First-principles data

low-cristobalite SiO2(101) (single-silanol coverage: 4.9 nm⁻²), gain peak (mostly the antisymmetric C-H stretch of CH3 bonded to N) in the infrared difference spectrum (after less before, reacting groups only, field normal to the surface, 20 cm-1 line width) of the step Hf-O-H* + SiH(NMe2)3 → Hf-O-SiH(NMe2)2* + HNMe2 (earlier: HfCl4 binds at O-H and loses Cl as HCl, then H2O replaces the grafted group's Cl with OH, releasing HCl (three times)), slab model with a cell area of 1.6 nm²; r2SCAN+rVV10 (remark: not checked against measurements; the product may have lower forms); IR intensity gain per cell, expressed as a single line of equal peak height 12 km/mol
clean Mo(110) surface, gain peak (mostly the C-H stretch of CH bonded to two C and N) in the infrared difference spectrum (after less before, reacting groups only, field normal to the surface, 20 cm-1 line width) of the step SiH3(NiPr2) → SiH3* + NiPr2*, slab model with a cell area of 1.1 nm²; r2SCAN+rVV10 (remark: not checked against measurements; the product may have lower forms); IR intensity gain per cell, expressed as a single line of equal peak height 83 km/mol
Si0.5Ge0.5(100) surface with OH on the dimer Si and H on the dimer Ge, in a zigzag pattern along each row, gain peak (mostly the Ge-H stretch of GeH bonded to Ge and two Si) in the infrared difference spectrum (after less before, reacting groups only, field normal to the surface, 20 cm-1 line width) of the step O-H* + Hf(NMe2)4 → O-Hf(NMe2)3* + HNMe2, slab model with a cell area of 1.2 nm²; r2SCAN+rVV10 (remark: not checked against measurements; one random arrangement of the alloy; the product may have lower forms); IR intensity gain per cell, expressed as a single line of equal peak height 31 km/mol
H/Si(110) at 1 ML coverage (one H atop each surface Si), gain peak (mostly the Si-H stretch of SiH bonded to three Si; the lower in wavenumber of 2 such) in the infrared difference spectrum (after less before, reacting groups only, field normal to the surface, 20 cm-1 line width) of the step Si-H* + SiMe3(NMe2) → Si-SiMe3* + HNMe2, slab model with a cell area of 1.3 nm²; r2SCAN+rVV10 (remark: not checked against measurements; the product may have lower forms); IR intensity gain per cell, expressed as a single line of equal peak height 5.4 km/mol
AlN(10-10) passivated with one OH group on every outermost Al and one H atom on every outermost N, gain peak (mostly the antisymmetric deformation of CH3 bonded to Si) in the infrared difference spectrum (after less before, reacting groups only, field normal to the surface, 20 cm-1 line width) of the step O-H* + SiMe3(NMe2) → O-SiMe3* + HNMe2, slab model with a cell area of 0.9 nm²; r2SCAN+rVV10 (remark: not checked against measurements; the product may have lower forms); IR intensity gain per cell, expressed as a single line of equal peak height 4.5 km/mol
Ir(111), with a quarter layer of O in fcc hollows (2×2), gain peak (mostly the C-H stretch of CH bonded to two C and Ru) in the infrared difference spectrum (after less before, reacting groups only, field normal to the surface, 20 cm-1 line width) of the step RuCp2 → Ru(C5H5)* + C5H5*, slab model with a cell area of 1.0 nm²; r2SCAN+rVV10 (remark: not checked against measurements; the product may have lower forms); IR intensity gain per cell, expressed as a single line of equal peak height 1.8 km/mol